First-principles data

crystal; symmetry; method; remark; maximum spin magnetic moment on a single atom [μ_B]
ScNiF5; C2/c; LDA+U; not the ground state; 1.790